Relaxed structures from a DFT study of the reaction Zn-O-H* + SiH(NMe2)3 → Zn-O-SiH(NMe2)2* + HNMe2 (next cycle's ligand exchange; following O-H* + ZnMe2 → O-ZnMe* + CH4 and then O-ZnMe* + H2O → O-Zn(OH)* + CH4; the grafted Zn is bonded to one O and one OH of the surface) on α-cristobalite SiO2(101) with 4.9 single silanols per nm²

They can include metastable forms, forms that only their symmetry keeps from distorting, and reference structures, such as a clean host or a free molecule. Many lattices were held, and may come from another functional. Learned potentials proposed many of the starting structures, and made any amorphous part.

A slab (6 C, 35 H, 3 N, 65 O, 33 Si and 1 Zn atoms), relaxed in r2SCAN+rVV10 with the first 40 atoms held:
143
Lattice="12.8567 0 0 -2.0524 12.6918 0 0 0 27.5" pbc="T T F"
H 7.08 2.814 6
H 3.353 5.987 6
H -0.375 9.16 6
H 8.755 12.333 6
H 1.73 0.184 6.474
H 10.859 3.357 6.474
H 7.132 6.53 6.474
H 3.405 9.703 6.474
O 5.86 1.102 7.332
O 2.133 4.275 7.332
O 11.262 7.448 7.332
O 7.535 10.621 7.332
Si 6.589 2.542 7.355
Si 2.862 5.715 7.355
Si -0.866 8.888 7.355
Si 8.264 12.061 7.355
Si 2.254 0.294 7.843
O 9.266 0.518 7.774
Si 11.383 3.467 7.843
O 5.539 3.691 7.774
Si 7.656 6.64 7.843
O 1.812 6.864 7.774
Si 3.929 9.813 7.843
O 10.942 10.037 7.774
O 0 2.816 7.898
O 9.129 5.989 7.898
O 5.402 9.162 7.898
O 1.675 12.335 7.898
Si 5.232 0.017 8.345
O 2.383 1.84 8.29
Si 1.505 3.19 8.345
O 11.512 5.013 8.29
Si 10.634 6.363 8.345
O 7.785 8.186 8.29
Si 6.907 9.536 8.345
O 4.058 11.358 8.29
O 7.806 2.577 8.414
O 4.078 5.75 8.414
O 0.351 8.923 8.414
O 9.48 12.096 8.414
Si 1.651 8.064 8.849
Si 9.109 1.719 8.856
O 10.408 2.678 8.867
Si 5.378 4.894 8.855
O 6.681 5.849 8.865
O 2.954 9.021 8.865
Si 10.777 11.237 8.853
O -0.776 12.191 8.866
O 5.224 0.66 9.83
O 1.515 3.839 9.818
O 10.661 7.005 9.824
O 6.938 10.184 9.822
O 1.469 7.451 10.331
O 10.545 10.654 10.34
O 8.944 1.148 10.365
O 5.194 4.338 10.362
O 9.198 5.337 11.228
O 5.463 8.52 11.216
Si 4.541 0.441 11.28
O 0.088 2.16 11.253
Si 0.852 3.591 11.263
Si 9.983 6.755 11.26
Si 6.265 9.925 11.255
O 1.705 11.723 11.267
O -0.189 4.788 11.59
O 8.955 7.957 11.59
O 5.244 11.132 11.596
O 3.576 1.676 11.653
Si 9.418 1.365 11.903
Si 5.658 4.556 11.9
Si 1.931 7.708 11.861
Si 11.066 10.841 11.864
O -0.332 10.194 12.039
O 3.402 7.096 12.147
O 10.885 0.772 12.196
O 7.129 3.94 12.156
O 2.057 9.275 12.183
O -1.667 12.406 12.245
O 9.5 2.93 12.288
O 5.794 6.126 12.276
O 5.746 0.444 12.385
Si 12.454 1.112 12.399
O 2.011 3.656 12.38
Si 8.677 4.315 12.38
O 11.13 6.773 12.402
Si 4.944 7.494 12.367
O 7.413 9.943 12.395
Si 1.195 10.643 12.393
Si -0.39 5.919 12.733
Si 8.74 9.077 12.742
Si 5.02 12.284 12.699
O 8.349 0.566 12.837
Si 3.323 2.802 12.81
O 0.874 6.923 12.808
O 10.01 10.07 12.832
O 4.609 3.798 12.86
O 8.915 5.019 13.836
O 5.176 8.224 13.817
O -0.117 1.772 13.861
O 1.365 11.207 13.854
H 0.814 1.774 14.147
H 6.087 8.178 14.146
O 2.955 2.174 14.238
H 9.827 4.981 14.161
O -0.708 5.213 14.171
O 8.391 8.346 14.159
H 4.912 10.609 14.214
O 4.671 11.547 14.15
H -0.294 4.358 14.338
H 8.717 7.444 14.273
H 3.691 1.749 14.815
H 1.676 8.681 14.889
Zn 2.661 11.956 14.932
H -0.803 9.954 15.016
H 2.993 7.563 15.291
H 1.3 7.078 15.537
O 4.739 0.996 15.604
H 5.598 1.426 15.612
C 2.002 7.919 15.604
H -0.219 12.326 15.572
C -0.776 9.773 16.1
H -0.546 8.721 16.276
H 2.83 10.803 16.26
H 11.08 9.977 16.502
C -0.1 12.041 16.627
N 0.205 10.623 16.753
N 2.032 8.469 16.95
H 0.7 12.653 17.054
Si 1.759 10.12 17.193
H -1.032 12.283 17.154
H 3.501 7.175 17.746
H 1.824 6.657 17.998
C 2.483 7.535 17.959
H 4.246 10.458 18.298
N 2.204 10.702 18.721
H 2.48 8.01 18.942
C 3.598 10.852 19.086
H 3.859 11.909 19.241
H 0.253 11.11 19.352
C 1.28 11.253 19.692
H 1.451 12.33 19.837
H 3.829 10.309 20.012
H 1.393 10.761 20.667

A slab (6 C, 35 H, 3 N, 65 O, 33 Si and 1 Zn atoms), relaxed in r2SCAN+rVV10 with the first 40 atoms held:
143
Lattice="12.8567 0 0 -2.0524 12.6918 0 0 0 27.5" pbc="T T F"
H 7.08 2.814 6
H 3.353 5.987 6
H -0.375 9.16 6
H 8.755 12.333 6
H 1.73 0.184 6.474
H 10.859 3.357 6.474
H 7.132 6.53 6.474
H 3.405 9.703 6.474
O 5.86 1.102 7.332
O 2.133 4.275 7.332
O 11.262 7.448 7.332
O 7.535 10.621 7.332
Si 6.589 2.542 7.355
Si 2.862 5.715 7.355
Si -0.866 8.888 7.355
Si 8.264 12.061 7.355
Si 2.254 0.294 7.843
O 9.266 0.518 7.774
Si 11.383 3.467 7.843
O 5.539 3.691 7.774
Si 7.656 6.64 7.843
O 1.812 6.864 7.774
Si 3.929 9.813 7.843
O 10.942 10.037 7.774
O 0 2.816 7.898
O 9.129 5.989 7.898
O 5.402 9.162 7.898
O 1.675 12.335 7.898
Si 5.232 0.017 8.345
O 2.383 1.84 8.29
Si 1.505 3.19 8.345
O 11.512 5.013 8.29
Si 10.634 6.363 8.345
O 7.785 8.186 8.29
Si 6.907 9.536 8.345
O 4.058 11.358 8.29
O 7.806 2.577 8.414
O 4.078 5.75 8.414
O 0.351 8.923 8.414
O 9.48 12.096 8.414
Si 9.108 1.719 8.856
O 10.408 2.677 8.867
Si 5.378 4.894 8.855
O 6.681 5.849 8.865
Si 1.651 8.065 8.852
O 2.955 9.02 8.865
Si 10.776 11.236 8.854
O -0.775 12.19 8.867
O 5.223 0.656 9.832
O 1.525 3.832 9.82
O 10.664 7.006 9.823
O 6.943 10.181 9.822
O 1.466 7.472 10.342
O 10.535 10.653 10.34
O 8.939 1.15 10.365
O 5.193 4.335 10.36
O 0.102 2.138 11.243
O 9.215 5.321 11.221
O 5.475 8.507 11.213
Si 4.545 0.418 11.282
Si 0.864 3.57 11.263
Si 9.992 6.744 11.258
Si 6.273 9.915 11.255
O 1.728 11.688 11.257
O -0.186 4.761 11.586
O 8.957 7.937 11.594
O 5.249 11.119 11.597
O 3.571 1.644 11.664
Si 9.419 1.358 11.901
Si 5.66 4.544 11.898
Si 1.93 7.704 11.877
Si 11.064 10.828 11.863
O -0.332 10.182 12.016
O 7.136 3.936 12.145
O 3.406 7.096 12.143
O 10.888 0.763 12.179
O 9.502 2.92 12.299
O 5.791 6.113 12.283
O 2.043 9.261 12.252
O -1.67 12.389 12.256
O 5.752 0.429 12.384
Si 12.455 1.099 12.392
O 2.017 3.631 12.387
Si 8.683 4.308 12.376
O 11.145 6.763 12.395
Si 4.948 7.485 12.363
O 7.421 9.93 12.395
Si 1.184 10.642 12.402
Si -0.388 5.89 12.729
Si 8.744 9.059 12.744
Si 5.025 12.272 12.698
O 8.355 0.553 12.836
Si 3.331 2.777 12.818
O 0.886 6.882 12.812
O 10.018 10.047 12.835
O 4.617 3.773 12.852
O -0.128 1.775 13.85
O 8.918 5.024 13.828
O 5.186 8.219 13.813
O 1.313 11.269 13.842
H 6.103 8.179 14.129
O 4.684 11.529 14.148
H 0.793 1.744 14.163
H 9.831 4.983 14.154
O -0.726 5.175 14.158
O 8.39 8.322 14.158
H 4.941 10.595 14.207
O 2.975 2.162 14.253
H -0.336 4.305 14.311
H 8.692 7.409 14.252
H 0.07 8.617 14.488
H 3.693 1.706 14.818
Zn 2.662 11.881 14.938
H 1.651 6.806 15.36
C -0.087 8.938 15.524
H -0.233 10.02 15.51
O 4.729 0.907 15.631
H 5.593 1.323 15.694
H -1.008 8.46 15.889
H 2.867 10.508 16.033
H 4.366 8.5 16.225
C 1.331 7.148 16.353
N 1.043 8.574 16.367
H 0.431 6.58 16.621
H 2.113 6.912 17.077
Si 2.051 9.712 17.108
C 4.478 8.435 17.311
H 4.58 7.37 17.564
H 5.416 8.937 17.592
H -0.816 11.577 17.89
N 3.34 9.033 17.98
H -0.638 9.814 18.013
N 1.172 10.87 17.974
H 3.391 0.286 18.068
H 2.866 12.103 18.146
C -0.226 10.768 18.341
C 1.82 12.075 18.463
C 3.398 8.975 19.425
H -0.346 10.835 19.432
H 1.795 12.116 19.561
H 3.429 7.936 19.785
H 4.294 9.486 19.806
H 2.519 9.458 19.856

A slab (6 C, 35 H, 3 N, 65 O, 33 Si and 1 Zn atoms), relaxed in r2SCAN+rVV10 with the first 40 atoms held:
143
Lattice="12.8567 0 0 -2.0524 12.6918 0 0 0 27.5" pbc="T T F"
H 7.08 2.814 6
H 3.353 5.987 6
H -0.375 9.16 6
H 8.755 12.333 6
H 1.73 0.184 6.474
H 10.859 3.357 6.474
H 7.132 6.53 6.474
H 3.405 9.703 6.474
O 5.86 1.102 7.332
O 2.133 4.275 7.332
O 11.262 7.448 7.332
O 7.535 10.621 7.332
Si 6.589 2.542 7.355
Si 2.862 5.715 7.355
Si -0.866 8.888 7.355
Si 8.264 12.061 7.355
Si 2.254 0.294 7.843
O 9.266 0.518 7.774
Si 11.383 3.467 7.843
O 5.539 3.691 7.774
Si 7.656 6.64 7.843
O 1.812 6.864 7.774
Si 3.929 9.813 7.843
O 10.942 10.037 7.774
O 0 2.816 7.898
O 9.129 5.989 7.898
O 5.402 9.162 7.898
O 1.675 12.335 7.898
Si 5.232 0.017 8.345
O 2.383 1.84 8.29
Si 1.505 3.19 8.345
O 11.512 5.013 8.29
Si 10.634 6.363 8.345
O 7.785 8.186 8.29
Si 6.907 9.536 8.345
O 4.058 11.358 8.29
O 7.806 2.577 8.414
O 4.078 5.75 8.414
O 0.351 8.923 8.414
O 9.48 12.096 8.414
Si 9.11 1.721 8.854
O 10.408 2.68 8.866
Si 5.377 4.889 8.851
O 6.678 5.849 8.866
Si 1.652 8.065 8.856
O 2.955 9.021 8.864
Si 10.78 11.237 8.853
O -0.775 12.194 8.866
O 5.206 0.665 9.825
O 1.516 3.866 9.803
O 10.676 7.013 9.818
O 6.916 10.174 9.832
O 5.199 4.278 10.337
O 10.563 10.66 10.345
O 8.956 1.156 10.366
O 1.475 7.481 10.353
O 0.088 2.209 11.248
Si 0.85 3.641 11.247
O 9.154 5.397 11.218
Si 9.974 6.794 11.244
Si 4.54 0.472 11.286
O 5.41 8.592 11.288
Si 6.245 9.977 11.282
O 1.721 11.746 11.331
O 8.97 8.025 11.539
O 3.558 1.703 11.644
O -0.193 4.84 11.561
O 5.279 11.227 11.616
Si 9.439 1.415 11.893
Si 5.657 4.54 11.868
Si 1.922 7.734 11.893
Si 11.078 10.878 11.869
O 5.789 6.126 12.139
O -0.327 10.233 12.081
O 10.9 0.816 12.209
O 9.532 2.989 12.236
O 7.13 3.942 12.165
O 3.385 7.104 12.191
O 2.047 9.295 12.242
O -1.658 12.449 12.221
O 5.762 0.524 12.364
Si 12.47 1.156 12.394
O 2.014 3.721 12.354
Si 8.673 4.349 12.362
O 11.106 6.8 12.402
Si 4.939 7.476 12.372
O 7.41 9.971 12.413
Si 1.198 10.673 12.458
Si -0.41 5.947 12.726
Si 8.751 9.116 12.714
Si 5.036 12.375 12.724
Si 3.304 2.836 12.794
O 0.85 6.953 12.834
O 10.005 10.125 12.837
O 8.375 0.653 12.857
O 4.608 3.811 12.854
O 8.927 5.039 13.826
O -0.086 1.811 13.855
O 5.239 8.032 13.877
O 1.36 11.235 13.926
H 0.853 1.828 14.123
H 9.851 5.01 14.121
O -0.753 5.201 14.139
H 6.181 8.102 14.092
O 8.435 8.329 14.114
O 2.89 2.219 14.213
H 8.762 7.421 14.183
O 4.649 11.73 14.174
H -0.335 4.344 14.291
H 3.596 1.768 14.821
H 5.229 11.296 14.911
Zn 2.719 12.04 14.898
H 3.881 9.22 15.249
H 2.12 9.284 15.246
O 4.612 1.069 15.636
H 5.424 1.583 15.607
H 7.598 11.781 15.585
H 7.168 9.423 15.751
C 3.005 9.342 15.884
H 8.492 0.269 16.215
N 5.825 10.939 16.353
C 6.876 11.975 16.385
H 5.667 8.827 16.476
C 6.428 9.608 16.534
H 2.964 8.519 16.608
N 3.016 10.665 16.551
H 0.916 10.758 16.658
C 1.773 10.868 17.329
H 7.419 11.985 17.34
Si 4.44 11.252 17.404
H 6.395 0.024 17.539
H 6.934 9.53 17.507
H 1.759 11.877 17.748
H 1.685 10.137 18.142
H 3.822 8.693 18.491
N 4.549 10.606 18.978
C 4.291 9.222 19.322
H 5.217 8.686 19.579
H 5.315 12.396 19.766
C 5.177 11.352 20.054
H 3.616 9.156 20.186
H 6.16 10.938 20.322
H 4.549 11.33 20.955

A slab (16 H, 65 O, 32 Si and 1 Zn atoms), relaxed in r2SCAN+rVV10 with the first 40 atoms held:
114
Lattice="12.8567 0 0 -2.0524 12.6918 0 0 0 27.5" pbc="T T F"
H 7.08 2.814 6
H 3.353 5.987 6
H -0.375 9.16 6
H 8.755 12.333 6
H 1.73 0.184 6.474
H 10.859 3.357 6.474
H 7.132 6.53 6.474
H 3.405 9.703 6.474
O 5.86 1.102 7.332
O 2.133 4.275 7.332
O 11.262 7.448 7.332
O 7.535 10.621 7.332
Si 6.589 2.542 7.355
Si 2.862 5.715 7.355
Si -0.866 8.888 7.355
Si 8.264 12.061 7.355
Si 2.254 0.294 7.843
O 9.266 0.518 7.774
Si 11.383 3.467 7.843
O 5.539 3.691 7.774
Si 7.656 6.64 7.843
O 1.812 6.864 7.774
Si 3.929 9.813 7.843
O 10.942 10.037 7.774
O 0 2.816 7.898
O 9.129 5.989 7.898
O 5.402 9.162 7.898
O 1.675 12.335 7.898
Si 5.232 0.017 8.345
O 2.383 1.84 8.29
Si 1.505 3.19 8.345
O 11.512 5.013 8.29
Si 10.634 6.363 8.345
O 7.785 8.186 8.29
Si 6.907 9.536 8.345
O 4.058 11.358 8.29
O 7.806 2.577 8.414
O 4.078 5.75 8.414
O 0.351 8.923 8.414
O 9.48 12.096 8.414
Si 9.109 1.721 8.851
O 10.409 2.678 8.867
Si 5.378 4.894 8.856
O 6.682 5.849 8.865
Si 1.65 8.065 8.856
O 2.954 9.02 8.866
Si 10.776 11.237 8.853
O -0.774 12.189 8.867
O 5.263 0.626 9.844
O 1.524 3.825 9.827
O 10.657 7.007 9.822
O 6.925 10.186 9.821
O 10.528 10.668 10.342
O 8.936 1.147 10.353
O 5.194 4.336 10.362
O 1.452 7.485 10.351
O 0.07 2.149 11.239
O 9.168 5.354 11.221
O 5.445 8.518 11.21
Si 4.553 0.4 11.272
Si 0.852 3.572 11.268
Si 9.97 6.763 11.254
Si 6.244 9.925 11.253
O 1.685 11.7 11.276
O 3.593 1.654 11.604
O -0.179 4.776 11.594
O 8.952 7.972 11.582
O 5.222 11.135 11.596
Si 9.393 1.382 11.889
Si 5.64 4.557 11.905
Si 1.903 7.713 11.893
Si 11.036 10.846 11.871
O -0.365 10.19 12.034
O 3.379 7.105 12.147
O 10.854 0.77 12.191
O 7.113 3.949 12.175
O 9.494 2.948 12.26
O 5.762 6.126 12.284
O 2.014 9.272 12.269
O -1.688 12.411 12.266
Si 12.418 1.115 12.389
O 1.999 3.595 12.404
Si 8.664 4.328 12.377
O 11.119 6.763 12.392
Si 4.92 7.5 12.37
O 7.392 9.943 12.391
Si 1.151 10.639 12.416
O 5.693 0.372 12.452
Si -0.409 5.903 12.737
Si 8.717 9.08 12.742
Si 5.026 12.26 12.734
O 8.299 0.618 12.813
Si 3.331 2.749 12.798
O 4.585 3.783 12.849
O 0.856 6.903 12.829
O 9.981 10.082 12.838
O -0.171 1.8 13.847
O 8.921 5.022 13.834
O 5.145 8.24 13.812
O 1.306 11.247 13.876
H 0.76 1.841 14.119
H 9.841 4.999 14.138
H 6.054 8.211 14.148
O 8.366 8.337 14.15
O 3.073 1.999 14.189
O -0.768 5.179 14.156
H 4.821 10.576 14.208
O 4.88 11.544 14.207
H -0.381 4.309 14.314
H 8.7 7.439 14.266
Zn 3.639 0.268 14.383
H 3.829 12.326 15.3
O 5.166 0.181 15.718
H 5.558 1.028 15.958

A slab (4 C, 28 H, 2 N, 65 O, 33 Si and 1 Zn atoms), relaxed in r2SCAN+rVV10 with the first 40 atoms held:
133
Lattice="12.8567 0 0 -2.0524 12.6918 0 0 0 27.5" pbc="T T F"
H 7.08 2.814 6
H 3.353 5.987 6
H -0.375 9.16 6
H 8.755 12.333 6
H 1.73 0.184 6.474
H 10.859 3.357 6.474
H 7.132 6.53 6.474
H 3.405 9.703 6.474
O 5.86 1.102 7.332
O 2.133 4.275 7.332
O 11.262 7.448 7.332
O 7.535 10.621 7.332
Si 6.589 2.542 7.355
Si 2.862 5.715 7.355
Si -0.866 8.888 7.355
Si 8.264 12.061 7.355
Si 2.254 0.294 7.843
O 9.266 0.518 7.774
Si 11.383 3.467 7.843
O 5.539 3.691 7.774
Si 7.656 6.64 7.843
O 1.812 6.864 7.774
Si 3.929 9.813 7.843
O 10.942 10.037 7.774
O 0 2.816 7.898
O 9.129 5.989 7.898
O 5.402 9.162 7.898
O 1.675 12.335 7.898
Si 5.232 0.017 8.345
O 2.383 1.84 8.29
Si 1.505 3.19 8.345
O 11.512 5.013 8.29
Si 10.634 6.363 8.345
O 7.785 8.186 8.29
Si 6.907 9.536 8.345
O 4.058 11.358 8.29
O 7.806 2.577 8.414
O 4.078 5.75 8.414
O 0.351 8.923 8.414
O 9.48 12.096 8.414
Si 9.109 1.72 8.852
O 10.408 2.678 8.866
Si 5.379 4.895 8.857
O 6.681 5.85 8.864
Si 1.65 8.064 8.852
O 2.954 9.02 8.865
Si 10.779 11.236 8.855
O -0.775 12.193 8.865
O 5.208 0.64 9.84
O 1.521 3.844 9.815
O 10.647 7.009 9.823
O 6.956 10.188 9.815
O 1.46 7.459 10.338
O 10.563 10.654 10.345
O 8.938 1.146 10.357
O 5.206 4.347 10.369
O 0.077 2.181 11.244
O 9.186 5.357 11.249
O 5.442 8.538 11.19
Si 6.251 9.939 11.232
Si 4.533 0.449 11.299
Si 0.847 3.609 11.256
Si 9.972 6.775 11.263
O 1.68 11.743 11.344
O 5.232 11.159 11.527
O -0.188 4.813 11.57
O 8.949 7.982 11.595
O 3.587 1.703 11.657
Si 9.416 1.371 11.89
Si 5.658 4.582 11.91
Si 1.919 7.715 11.871
Si 11.06 10.858 11.877
O 3.395 7.107 12.141
O -0.347 10.207 12.098
O 10.883 0.78 12.18
O 7.124 3.965 12.192
O 2.045 9.281 12.193
O -1.667 12.428 12.233
O 9.488 2.935 12.274
O 5.791 6.156 12.273
O 5.747 0.452 12.395
Si 12.447 1.13 12.387
O 2 3.668 12.381
Si 8.678 4.325 12.399
O 11.129 6.798 12.396
Si 4.932 7.519 12.352
O 7.381 9.96 12.39
Si 1.182 10.639 12.454
Si -0.401 5.93 12.727
Si 8.716 9.106 12.74
Si 5.026 12.283 12.661
O 8.355 0.557 12.818
Si 3.322 2.83 12.809
O 0.869 6.926 12.823
O 9.978 10.108 12.833
O 4.595 3.836 12.863
O -0.138 1.794 13.85
O 5.168 8.28 13.79
O 8.945 5.002 13.86
O 1.373 11.159 13.935
O -0.752 5.197 14.143
H 6.079 8.223 14.12
H 4.92 10.533 14.082
O 4.707 11.482 14.083
H 0.785 1.776 14.157
O 2.947 2.2 14.237
H 9.871 4.989 14.15
O 8.346 8.384 14.158
H -0.332 4.345 14.315
H 8.726 7.513 14.319
H 3.663 1.797 14.815
Zn 2.738 11.887 14.9
H 7.132 1.995 15.052
H 8.698 1.317 15.547
O 4.809 1.03 15.576
C 7.82 1.882 15.892
H 8.158 2.884 16.191
H 5.447 11.233 16.609
H 4.476 9.746 16.7
N 3.383 11.548 16.882
Si 5.547 0.68 16.955
N 7.154 1.213 16.996
C 4.601 10.757 17.104
H 2.047 9.958 17.291
H 1.348 11.576 17.462
C 2.247 10.978 17.63
H 8.858 0.473 18.008
H 4.837 1.052 18.206
C 7.964 1.087 18.189
H 4.826 10.666 18.175
H 8.301 2.069 18.55
H 2.452 10.954 18.708
H 7.394 0.615 18.997

A slab (4 C, 28 H, 2 N, 65 O, 33 Si and 1 Zn atoms), relaxed in r2SCAN+rVV10 with the first 40 atoms held:
133
Lattice="12.8567 0 0 -2.0524 12.6918 0 0 0 27.5" pbc="T T F"
H 7.08 2.814 6
H 3.353 5.987 6
H -0.375 9.16 6
H 8.755 12.333 6
H 1.73 0.184 6.474
H 10.859 3.357 6.474
H 7.132 6.53 6.474
H 3.405 9.703 6.474
O 5.86 1.102 7.332
O 2.133 4.275 7.332
O 11.262 7.448 7.332
O 7.535 10.621 7.332
Si 6.589 2.542 7.355
Si 2.862 5.715 7.355
Si -0.866 8.888 7.355
Si 8.264 12.061 7.355
Si 2.254 0.294 7.843
O 9.266 0.518 7.774
Si 11.383 3.467 7.843
O 5.539 3.691 7.774
Si 7.656 6.64 7.843
O 1.812 6.864 7.774
Si 3.929 9.813 7.843
O 10.942 10.037 7.774
O 0 2.816 7.898
O 9.129 5.989 7.898
O 5.402 9.162 7.898
O 1.675 12.335 7.898
Si 5.232 0.017 8.345
O 2.383 1.84 8.29
Si 1.505 3.19 8.345
O 11.512 5.013 8.29
Si 10.634 6.363 8.345
O 7.785 8.186 8.29
Si 6.907 9.536 8.345
O 4.058 11.358 8.29
O 7.806 2.577 8.414
O 4.078 5.75 8.414
O 0.351 8.923 8.414
O 9.48 12.096 8.414
Si 9.109 1.72 8.853
O 10.408 2.678 8.867
Si 5.379 4.895 8.856
O 6.682 5.85 8.864
Si 1.65 8.064 8.853
O 2.954 9.02 8.865
Si 10.778 11.236 8.854
O -0.776 12.193 8.865
O 5.212 0.643 9.84
O 1.517 3.842 9.816
O 10.654 7.006 9.823
O 6.95 10.186 9.818
O 1.458 7.462 10.339
O 10.558 10.654 10.343
O 8.938 1.148 10.359
O 5.203 4.346 10.367
O 0.071 2.178 11.245
O 9.184 5.355 11.242
O 5.44 8.534 11.196
Si 6.253 9.932 11.239
Si 4.53 0.442 11.294
Si 0.842 3.606 11.256
Si 9.973 6.771 11.26
O 1.678 11.735 11.322
O 5.236 11.151 11.55
O -0.193 4.81 11.571
O 8.951 7.98 11.582
O 3.583 1.694 11.659
Si 9.412 1.373 11.893
Si 5.656 4.579 11.908
Si 1.916 7.715 11.873
Si 11.056 10.854 11.875
O 3.391 7.104 12.143
O -0.35 10.203 12.089
O 10.877 0.779 12.188
O 7.122 3.962 12.186
O 2.042 9.28 12.203
O -1.672 12.424 12.234
O 9.488 2.937 12.277
O 5.788 6.152 12.275
O 5.736 0.436 12.399
Si 12.443 1.126 12.39
O 1.995 3.662 12.379
Si 8.675 4.326 12.394
O 11.123 6.792 12.398
Si 4.928 7.514 12.356
O 7.384 9.948 12.396
Si 1.178 10.641 12.442
Si -0.404 5.927 12.729
Si 8.721 9.094 12.738
Si 5.024 12.282 12.675
O 8.345 0.567 12.823
Si 3.319 2.827 12.806
O 0.865 6.923 12.824
O 9.978 10.102 12.832
O 4.592 3.831 12.859
O 5.161 8.27 13.797
O -0.137 1.788 13.852
O 8.939 5.012 13.853
O 1.364 11.185 13.915
O -0.751 5.193 14.146
H 6.07 8.211 14.13
H 4.903 10.545 14.113
O 4.705 11.498 14.11
H 0.788 1.774 14.152
O 2.948 2.202 14.238
H 9.862 4.988 14.151
O 8.369 8.356 14.15
H -0.329 4.342 14.315
H 8.725 7.468 14.283
H 3.684 1.825 14.808
Zn 2.724 11.951 14.859
H 7.34 1.756 15.181
O 4.874 1.094 15.53
H 8.725 0.842 15.818
C 7.942 1.572 16.072
H 8.434 2.514 16.349
H 5.193 11.08 16.814
H 4.078 9.694 16.876
N 3.154 11.592 16.898
Si 5.459 0.704 16.973
H 1.64 10.13 17.142
N 7.095 1.104 17.155
H 1.078 11.805 17.249
C 4.267 10.705 17.253
C 1.896 11.128 17.511
H 4.687 1.159 18.157
H 4.397 10.642 18.342
H 8.565 0.166 18.358
C 7.78 0.935 18.418
H 1.976 11.089 18.605
H 8.254 1.871 18.741
H 7.076 0.632 19.2

A slab (4 C, 28 H, 2 N, 65 O, 33 Si and 1 Zn atoms), relaxed in r2SCAN+rVV10 with the first 40 atoms held:
133
Lattice="12.8567 0 0 -2.0524 12.6918 0 0 0 27.5" pbc="T T F"
H 7.08 2.814 6
H 3.353 5.987 6
H -0.375 9.16 6
H 8.755 12.333 6
H 1.73 0.184 6.474
H 10.859 3.357 6.474
H 7.132 6.53 6.474
H 3.405 9.703 6.474
O 5.86 1.102 7.332
O 2.133 4.275 7.332
O 11.262 7.448 7.332
O 7.535 10.621 7.332
Si 6.589 2.542 7.355
Si 2.862 5.715 7.355
Si -0.866 8.888 7.355
Si 8.264 12.061 7.355
Si 2.254 0.294 7.843
O 9.266 0.518 7.774
Si 11.383 3.467 7.843
O 5.539 3.691 7.774
Si 7.656 6.64 7.843
O 1.812 6.864 7.774
Si 3.929 9.813 7.843
O 10.942 10.037 7.774
O 0 2.816 7.898
O 9.129 5.989 7.898
O 5.402 9.162 7.898
O 1.675 12.335 7.898
Si 5.232 0.017 8.345
O 2.383 1.84 8.29
Si 1.505 3.19 8.345
O 11.512 5.013 8.29
Si 10.634 6.363 8.345
O 7.785 8.186 8.29
Si 6.907 9.536 8.345
O 4.058 11.358 8.29
O 7.806 2.577 8.414
O 4.078 5.75 8.414
O 0.351 8.923 8.414
O 9.48 12.096 8.414
Si 9.108 1.72 8.851
O 10.408 2.676 8.867
Si 5.381 4.896 8.853
O 6.682 5.851 8.864
Si 1.649 8.064 8.854
O 2.953 9.02 8.865
Si 10.779 11.236 8.857
O -0.775 12.194 8.865
O 5.226 0.639 9.842
O 1.516 3.82 9.829
O 10.643 7.002 9.826
O 6.946 10.19 9.816
O 8.916 1.142 10.349
O 1.45 7.468 10.341
O 5.21 4.344 10.361
O 10.579 10.656 10.35
O 0.027 2.171 11.245
O 5.447 8.52 11.183
Si 6.247 9.925 11.235
Si 4.518 0.421 11.275
Si 0.826 3.583 11.264
O 9.184 5.349 11.258
Si 9.97 6.767 11.268
O 1.663 11.716 11.29
O 5.213 11.133 11.544
O 3.572 1.673 11.639
O -0.187 4.803 11.58
O 8.949 7.977 11.597
Si 9.383 1.358 11.885
Si 5.66 4.579 11.901
Si 1.913 7.709 11.876
Si 11.055 10.86 11.89
O 3.391 7.099 12.123
O -0.35 10.22 12.142
O 10.843 0.741 12.164
O 7.118 3.953 12.191
O 2.033 9.273 12.219
O -1.684 12.432 12.249
O 9.481 2.92 12.268
O 5.788 6.148 12.278
Si 4.927 7.511 12.35
O 5.695 0.391 12.42
Si 12.398 1.116 12.386
O 1.967 3.597 12.406
Si 8.673 4.312 12.404
O 11.129 6.792 12.396
O 7.379 9.952 12.388
Si 1.189 10.644 12.445
Si -0.405 5.921 12.736
Si 8.711 9.099 12.745
Si 5.009 12.246 12.687
O 8.306 0.558 12.805
Si 3.325 2.804 12.79
O 4.575 3.831 12.828
O 0.87 6.911 12.827
O 9.971 10.103 12.833
O 5.139 8.276 13.783
O -0.226 1.789 13.852
O 8.934 4.981 13.868
O 1.439 11.23 13.9
H 6.037 8.223 14.147
H 4.78 10.511 14.122
O 4.671 11.478 14.113
H 0.662 1.699 14.226
O 3.052 2.152 14.237
H 9.854 4.958 14.175
O -0.764 5.194 14.151
O 8.343 8.383 14.162
H -0.336 4.351 14.343
H 8.747 7.529 14.355
Zn 2.678 12.34 14.593
H 3.834 1.929 14.815
H 9.425 1.123 15.029
H 8.514 2.611 15.359
H 4.816 3.717 15.428
O 5.157 1.181 15.454
H 6.163 4.859 15.483
C 8.912 1.699 15.809
C 5.532 4.192 16.094
H 6.607 11.689 16.128
N 7.845 0.928 16.415
Si 6.248 1.507 16.634
H 9.671 1.986 16.555
N 6.336 3.206 16.78
H 4.976 4.822 16.804
C 6.241 12.345 16.932
H 7.997 4.45 17.186
H 5.424 11.83 17.445
C 7.278 3.798 17.707
H 7.062 12.473 17.653
H 5.778 0.793 17.854
H 7.847 3.023 18.227
H 6.764 4.407 18.465
